DFT results

- Al9PdRhEu in P-6m2, #187: PBEsol net magnetic moment 0.60 μB/atom
- VGe3 in Pm-3n, #223, under uniaxial strain of -0.75% in the [111] direction: PBEsol net magnetic moment 0.38 μB/atom